Simulation summary

With optB88-vdW//rev-vdW-DF2, we obtain for the reaction Ru(tmm)(CO)3* → Ru(tmm)(CO)2* + CO* on Ru(0001) precovered with 5.0 O per nm² (1.59 nm² cell, tmm: trimethylenemethane) (remark: the same calculation in rev-vdW-DF2 missed its lab check on clean surfaces' barriers; the clean surface's value is doubtful) a transition-state destabilisation relative to the clean surface, both energies referenced to the gas (positive = less stable) of 0.71 eV.

Calculations on an O atom (in a molecule with no bond to the surface; bonded to C; accepting 2 H bonds from O) of intact adsorbed acetone on α-cristobalite SiO₂ (101) with silanol number α_OH = 4.9 nm⁻² (single silanols) (coverage 0.61 per nm²) with r²SCAN+rVV10 yield an internuclear distance of the oxygen-carbon bond of 1.23 Å, a min. accepted H-bond length (H···A, donor O) of 1.77 Å and a height relative to the topmost heavy atom of the surface before adsorption of 0.9 Å.

With PBEsol on HSE06 geometries, we obtain for Au on Hf's site in monoclinic HfO2 [P21/c] (charge -2, spin 1/2, about C1 symmetry, nucleus: Hf with 7 O at 1.99 to 2.27 Å, 3.66 Å from the atom with the most spin) a N↑ − N↓ in the atom's Voronoi cell of 0.008 electrons.

Calculations on the reaction In-O + H2O → In-OH + H-O of one molecule with one In-O bond in InGaZnO₄ (amorphous) (at one 2.13 Å bond picked for a low transition state, with the attacked In bonded to 5 O, and the leaving O to 1 Ga and 2 In at angles of 94° and 120° to the bond, with the molecule beside it, before it reacts) with r²SCAN+rVV10 (remark: a learned potential made the glass; other bonds change too) yield a partial charge of the attacked indium from Bader analysis of 1.91 e, a Bader charge q(O) of the leaving atom of -1.30 e, an AIM charge on the oxygen atom from the reactant molecule of -1.32 e and a Bader charge q(H) of the transferred atom of 0.66 e.

With r²SCAN, we obtain for an O atom (bonded to 2 In and 2 Zn; 3.76 Å from the defect) at an O vacancy (charge 0; the missing O was bonded to 3 In; nearest metals In at 1.3 Å, In at 1.9 Å, In at 2.6 Å, In at 3.6 Å and Zn at 3.8 Å) in a-In–Ga–Zn–O with cation ratio In:Ga:Zn = 3:1:2 (remark: not checked against measurements; a learned potential made the glass; with the core hole its sign may differ) a ΔE_B(O 1s, initial state) with respect to the pristine-film O average of -0.09 eV and a ΔE_B(O 1s, initial state) with respect to the same site in the defect-free cell of -0.06 eV.

With r²SCAN-D4//PBE0-D3(BJ), we obtain for the gas-phase reaction GeH3(CF3) → GeH3 + CF3 a bond strength as the dissociation enthalpy at T = 298 K of 294.2 kJ/mol.

Calculations on the reaction 1/2 Cl2(g) → Cl(surface) on initially clean NiAl(110) after adsorption of 17.3 Cl atoms per nm² (0.92 nm² cell) with r²SCAN+rVV10 (remark: this method missed its lab check; a rebuilt layer, which a real surface needn't reach) yield a mean ΔE_rxn from zero up to this coverage of -1.99 eV and an avg. reaction energy, initial coverage 13.0 nm⁻², final coverage as stated of -1.75 eV.

Calculations on the etch step (*Si)3SiH + HF(g) + NH3(g) → (*Si)3SiF + H2(g) + NH3(g) (HF replacing H, with NH3 as the proton's relay) on Si(111) with one H bonded to every outermost Si atom (1.15 nm² cell) with rev-vdW-DF2//r²SCAN+rVV10 (remark: r2SCAN+rVV10 missed its lab check on barriers) yield a ΔE‡ relative to the adsorbed state of 0.68 eV, an energy of the transition state relative to the isolated reactants of -0.14 eV and a backward barrier from the adsorbed product state of 1.06 eV.

With rev-vdW-DF2, we obtain for the reaction Al(CH3)F2* → AlF2* + CH3* on Mo(321) (remark: this method puts whole depositions too far uphill) a ΔE_r (each adsorbed species calculated separately) of -0.52 eV.

With transition-state theory on r²SCAN+rVV10, we obtain for the reaction N-H* + SiH3(NiPr2) → N-SiH2(NiPr2)* + H2 (first ligand exchange) on β-Si₃N₄(0001) with respective NH₂ and NH surface densities of 6.0 and 6.0 nm⁻² (1.50 nm² cell) (remark: this method missed its lab check on barriers; a higher saddle may lie on the way) a lg(k/s⁻¹) for passage over the barrier from the adsorbed state at 100 °C of -5.7, a lg(k/s⁻¹) for passage over the barrier from the adsorbed state at 200 °C of -2.0, a lg(k/s⁻¹) for passage over the barrier from the adsorbed state at 300 °C of 0.4 and a lg(k/s⁻¹) for passage over the barrier from the adsorbed state at 400 °C of 2.2.

Calculations on the band of the bend of GeH bonded to three Ge (the lower in wavenumber of 2 such; one mode per cell) at the reacting site after the step O-H* + Hf(NMe2)4 → O-Hf(NMe2)3* + HNMe2 on Ge(100)-(2×1) surface made up of H–Ge–Ge–OH dimers with all OH groups on one side of the row (1.3 nm² cell) with rev-vdW-DF2 (remark: the product may have lower forms) yield a wave number (harmonic) of 494 cm^-1.